According to r²SCAN, AgZn2F5 in Cmcm has a ΔHf of -2.21 eV per atom.